First-principles data

tetragonal YbSnWO$_6$ (P4mm), at 3 GPa / DFT (PBEsol) (remark: doubtful: the gap is so narrow that the bands may be crossed or inverted; 4f levels left out) / calculated E$_g$ 0.08 eV
tetragonal BaSnO$_2$S (P4/mmm) / DFT-LDA / calculated E$_g$ 0.00 eV